Experimentally, AlMn (P4/mmm) has a = 2.77, c = 3.54 Å (τ, tetragonally distorted CsCl type). Experimentally, AlMn (τ (L1_0), P4/mmm) has a density of 5.2 g/cm³. DFT (PBEsol) predicts that tetragonal AlMn in P4/mmm, tetragonal (remark: not the ground state) has a ρ of 5.474 g/cm³, an average nearest-neighbour interatomic distance of 2.538 Å, a cell parameter a of 2.788 Å, a c-axis lattice parameter of 3.196 Å and a mean distance d_avg of the 12 nearest atoms from the Al site of 2.621 Å.
DFT (PBEsol) gives PbZnSSe in P3m1 a ρ of 5.822 g/cm³, an average nearest-neighbour interatomic distance of 2.540 Å, a cell parameter a of 4.036 Å, a c-axis lattice parameter of 15.51 Å and a mean distance d_avg of the 4 nearest atoms from the Pb site of 2.839 Å.
Experiment gives HfO2 (tetragonal, P42/nmc) a density of 10010 kg/m³, or 10.01 g/cm³. PBE+D3(BJ) gives HfO2 in P-3m1 a ρ of 8.248 g/cm³, an average nearest-neighbour interatomic distance of 2.108 Å, a cell parameter a of 3.240 Å, a c-axis lattice parameter of 4.663 Å and a mean distance d_avg of the 3 nearest atoms from the O site of 2.108 Å.
DFT (PBEsol) gives AuPb4 in Fd-3m a ρ of 10.69 g/cm³, an average nearest-neighbour interatomic distance of 2.701 Å, a cell parameter a of 10.84 Å and a shortest Au–X distance (X any atom) of 2.701 Å.
DFT (PBE) predicts that L12 PdFe3 in Pm-3m (spins alternating (111) planes) has a ρ of 9.012 g/cm³ and an average nearest-neighbour interatomic distance of 2.598 Å.
When CdAl2Se4 (Fd-3m) is measured, the density is 5.13 g/cm³ (spinel, high-pressure phase, made at 4.5 GPa and 400 C, X-ray density) and a = 10.77 Å (spinel, high-pressure phase, made at 4.5 GPa and 400 C). DFT (PBE) predicts that cubic cadmium aluminum selenide (CdAl2Se4) in Fd-3m, cubic has a ρ of 4.861 g/cm³, an average nearest-neighbour interatomic distance of 2.603 Å, a cell parameter a of 10.96 Å and a mean distance d_avg of the 4 nearest atoms from the Cd site of 2.639 Å.
DFT (PBEsol) predicts that CuAu-ordered GaAlN2 (at a pressure of 12 GPa) has a ρ of 5.011 g/cm³, an average nearest-neighbour interatomic distance of 1.874 Å and a shortest Ga–X distance (X any atom) of 1.912 Å.
In the lab, Rb2Te (phase not stated) shows a density of 3.62 g/cm³ (pycnometric). DFT (PBEsol) predicts that alpha-Rb2Te in Pnma has a ρ of 3.689 g/cm³, an average nearest-neighbour interatomic distance of 3.596 Å, a cell parameter a of 8.965 Å, a b-axis lattice constant of 5.492 Å, a c-axis lattice parameter of 10.92 Å and a Rb-site bond distance averaged over the first neighbor shell of 4.116 Å.
DFT (PBEsol) gives SrV2As2 in P-3m1 a ρ of 5.558 g/cm³, an average nearest-neighbour interatomic distance of 2.582 Å, a cell parameter a of 3.939 Å, a c-axis lattice parameter of 7.545 Å and a mean distance d_avg of the 4 nearest atoms from the V site of 2.470 Å.
As measured, Ga (Cmce) has a density of 5.9 g/cm³ (298 K, rounded value). DFT (PBE) gives body-centered tetragonal gallium a ρ of 6.130 g/cm³, an average nearest-neighbour interatomic distance of 2.982 Å, a cell parameter a of 3.004 Å, a c-axis lattice parameter of 4.185 Å and a mean distance d_avg of the 12 nearest atoms from the Ga site of 2.989 Å.
DFT (PBE) predicts that trigonal PbZrNBi in P3m1, trigonal has a ρ of 8.596 g/cm³, an average nearest-neighbour interatomic distance of 2.510 Å, a cell parameter a of 3.537 Å, a c-axis lattice parameter of 9.298 Å and a Bi-site bond distance averaged over the first neighbor shell of 3.074 Å.
DFT (r2SCAN) gives trigonal Sn7Si9 in P3m1, trigonal a ρ of 4.284 g/cm³, an average nearest-neighbour interatomic distance of 2.526 Å, a cell parameter a of 3.819 Å, a c-axis lattice parameter of 33.25 Å and a mean distance d_avg of the 4 nearest atoms from the Sn site of 3.063 Å.
DFT (PBEsol) predicts that monoclinic LiAg5Ge2 in Pm, monoclinic has a ρ of 8.874 g/cm³, an average nearest-neighbour interatomic distance of 2.791 Å, a cell parameter a of 4.965 Å, a b-axis lattice constant of 4.581 Å, a c-axis lattice parameter of 5.689 Å and a β (conventional cell) of 90.06 degrees.
PBE+D3(BJ) predicts that trigonal Mo2Se3Te in P-3m1, trigonal has a ρ of 7.445 g/cm³, an average nearest-neighbour interatomic distance of 2.560 Å, a cell parameter a of 3.327 Å and a c-axis lattice parameter of 25.89 Å.
DFT (PBE) predicts that rhombohedral PbZnTe2 in R3m, rhombohedral has a ρ of 5.784 g/cm³, an average nearest-neighbour interatomic distance of 2.802 Å, a cell parameter a of 4.443 Å, a c-axis lattice parameter of 26.59 Å and a mean distance d_avg of the 4 nearest atoms from the Pb site of 3.201 Å.
DFT (PBEsol) gives tetragonal LaB12Pb in P4/mmm, tetragonal a ρ of 5.473 g/cm³, an average nearest-neighbour interatomic distance of 1.871 Å, a cell parameter a of 4.160 Å, a c-axis lattice parameter of 8.341 Å and a mean distance d_avg of the 24 nearest atoms from the Pb site of 3.070 Å.
In experiments on CdSO4 (Pmn21), the density is 4.691 g/cm³ (293 K). DFT (PBEsol) gives tetragonal cadmium sulphate (CdSO4) in I-4, tetragonal a ρ of 3.250 g/cm³, an average nearest-neighbour interatomic distance of 1.601 Å, a cell parameter a of 5.288 Å and a mean distance d_avg of the 4 nearest atoms from the Cd site of 2.168 Å.
DFT (PBE) predicts that tetragonal Ba2SnTiO6 in P4/mmm, tetragonal (space group Pmm2 prior to optimization) has a ρ of 6.484 g/cm³, an average nearest-neighbour interatomic distance of 2.189 Å, a cell parameter a of 5.784 Å, a c-axis lattice parameter of 4.112 Å and a shortest Sn–X distance (X any atom) of 2.056 Å.
DFT (PBEsol) gives Sn2CSi in R3m a ρ of 5.474 g/cm³, an average nearest-neighbour interatomic distance of 2.151 Å, a cell parameter a of 3.864 Å, a c-axis lattice parameter of 19.53 Å and a mean distance d_avg of the 4 nearest atoms from the C site of 2.212 Å.
DFT (r2SCAN) gives B2 MgSc in Pm-3m, cubic (uniaxial [110] strain of -0.8%) a ρ of 2.480 g/cm³, an average nearest-neighbour interatomic distance of 3.106 Å, a min. Sc–1NN distance of 3.106 Å, a longest Sc–X distance (X = first-shell neighbor) of 3.117 Å and a mean lateral strain ε_lat of 0.217 %.
DFT (PBEsol) predicts that hexagonal TaNb2C3 in P-6m2, hexagonal has a ρ of 9.833 g/cm³, an average nearest-neighbour interatomic distance of 2.256 Å, a cell parameter a of 3.025 Å, a c-axis lattice parameter of 8.582 Å and a mean distance d_avg of the 6 nearest atoms from the C site of 2.258 Å.
DFT (PBEsol) gives orthorhombic TiV2NbSe8 in Cmm2, orthorhombic a ρ of 5.721 g/cm³, an average nearest-neighbour interatomic distance of 2.439 Å, a cell parameter a of 8.612 Å, a b-axis lattice constant of 8.663 Å, a c-axis lattice parameter of 6.804 Å and a mean distance d_avg of the 3 nearest atoms from the Se site of 2.488 Å.
DFT (PBE) gives orthorhombic TaOTe in Cmmm, orthorhombic a ρ of 9.545 g/cm³, an average nearest-neighbour interatomic distance of 2.318 Å, a cell parameter a of 6.781 Å, a b-axis lattice constant of 10.02 Å, a c-axis lattice parameter of 3.322 Å and a mean distance d_avg of the 3 nearest atoms from the Te site of 2.776 Å.
DFT (PBE) gives Ag2Au3Cl4Br in R3m a ρ of 6.084 g/cm³, an average nearest-neighbour interatomic distance of 2.572 Å, a cell parameter a of 4.270 Å, a c-axis lattice parameter of 53.32 Å and a mean distance d_avg of the 4 nearest atoms from the Au site of 2.711 Å.